{"formula": "Cd2AsCl", "sg": "P3m1, no. 156", "case": "biaxial ε∥ = +2%, (0001) plane", "xc": "optB86b-vdW", "strain energy per atom [meV atom⁻¹]": 5.268, "average of the two in-plane principal stresses (tension taken as positive) [GPa]": 1.476}
{"formula": "ordered Cd0.5Hg0.5S", "sg": "R3m, no. 160", "case": "biaxial ε∥ = -1.2%, (0001) plane", "xc": "r2SCAN", "strain energy per atom [meV atom⁻¹]": 2.339, "average of the two in-plane principal stresses (tension taken as positive) [GPa]": -1.145}
{"formula": "W2TeO9", "sg": "P4/mmm, no. 123", "case": "biaxially strained by +2% in the (001) plane, cell otherwise fixed", "xc": "r2SCAN", "strain energy per atom [meV atom⁻¹]": 20.76, "average of the two in-plane principal stresses (tension taken as positive) [GPa]": 11.97}
{"formula": "beryllium chloride BeCl2", "sg": "P-3m1, no. 164", "case": "+1.6% strain applied along the [1-100] axis", "xc": "PET-OMAD-S+D3(BJ) (machine-learned potential)", "strain energy per atom [meV atom⁻¹]": 1.176, "uniaxial normal stress (compression negative) [GPa]": 1.404}
{"formula": "ordered Ge0.75Si0.25O2", "sg": "R-3, no. 148", "case": "biaxial ε∥ = -2.4%, (0001) plane", "xc": "PBEsol", "strain energy per atom [meV atom⁻¹]": 19.94, "average of the two in-plane principal stresses (tension taken as positive) [GPa]": -16.17}
{"formula": "NiCu2Al intermetallic", "sg": "Cmmm, no. 65", "case": "biaxial ε∥ = +1.5%, (010) plane", "xc": "PET-OMat-S (machine-learned potential)", "strain energy per atom [meV atom⁻¹]": 0.472, "average of the two in-plane principal stresses (tension taken as positive) [GPa]": 0.328}
{"formula": "ordered Mg0.75Zn0.25O", "sg": "R-3m, no. 166", "case": "biaxial ε∥ = -1.5%, (10-10) plane", "xc": "PET-OMat-S+D3(BJ) (machine-learned potential)", "strain energy per atom [meV atom⁻¹]": 4.888, "average of the two in-plane principal stresses (tension taken as positive) [GPa]": -5.643}
{"formula": "Ir3Ni5Ge2Si6", "sg": "Pm, no. 6", "case": "biaxial ε∥ = +2%, (001) plane", "xc": "PET-OMat-S (machine-learned potential)", "strain energy per atom [meV atom⁻¹]": 7.855, "average of the two in-plane principal stresses (tension taken as positive) [GPa]": 4.544}
{"formula": "AlN", "sg": "Fm-3m", "case": "-3% biaxial strain in the (001) plane", "xc": "PBE", "strain energy per atom [meV atom⁻¹]": 24.73, "average of the two in-plane principal stresses (tension taken as positive) [GPa]": -16.61}
{"formula": "RhCo2 intermetallic", "sg": "C2/m, no. 12", "case": "-3% strain applied along the [010] axis", "xc": "PET-OMat-S (machine-learned potential)", "strain energy per atom [meV atom⁻¹]": 7.378, "uniaxial normal stress (compression negative) [GPa]": -6.981}
{"formula": "Ge3Hf3N8", "sg": "P-6, no. 174", "case": "biaxial ε∥ = -1%, (0001) plane", "xc": "PET-OMat-S+D3(BJ) (machine-learned potential)", "strain energy per atom [meV atom⁻¹]": 2.191, "average of the two in-plane principal stresses (tension taken as positive) [GPa]": -2.351}
{"formula": "Ga2AlInAsBi3", "sg": "Cm, no. 8", "case": "-1% strain applied along the [010] axis", "xc": "PBEsol", "strain energy per atom [meV atom⁻¹]": 0.485, "uniaxial normal stress (compression negative) [GPa]": -0.502}
{"formula": "AlGaHfMoO8", "sg": "Cm", "case": "-1.2% biaxial strain in the (010) plane", "xc": "r2SCAN", "strain energy per atom [meV atom⁻¹]": 4.144, "average of the two in-plane principal stresses (tension taken as positive) [GPa]": -4.362}
{"formula": "indium gallium aluminum antimonide In2Ga2AlSb5", "sg": "R3m, no. 160", "case": "biaxial ε∥ = +1.5%, (0001) plane", "xc": "r2SCAN", "strain energy per atom [meV atom⁻¹]": 4.561, "average of the two in-plane principal stresses (tension taken as positive) [GPa]": 1.492}
{"formula": "Si2CN4", "sg": "Aea2, no. 41", "case": "biaxial ε∥ = +1%, (001) plane", "xc": "PET-OMAD-S (machine-learned potential)", "strain energy per atom [meV atom⁻¹]": 3.265, "average of the two in-plane principal stresses (tension taken as positive) [GPa]": 3.906}
{"formula": "niobium oxide Nb2O5", "sg": "Pbam, no. 55", "case": "-0.5% strain applied along the [010] axis", "xc": "PBEsol", "strain energy per atom [meV atom⁻¹]": 0.030, "uniaxial normal stress (compression negative) [GPa]": -0.123}